| compound | space group | method | electronic mean free path ℓ at T = 300 K calculated with r²SCAN [nm] |
|---|---|---|---|
| ScPtZn | Cmcm, #63 | phonons alone in r²SCAN, at 300 K | 9.9 |
| Th2NiC2 | I4/mmm, #139 | phonons alone in r²SCAN, at 300 K | 15.6 |
| Zr3Au2Al | Fd-3m | phonons alone in r²SCAN, at 300 K | 1.8 |
| Tb2Ni3Si5 | Ibam | phonons alone in r²SCAN, at 300 K | 11.5 |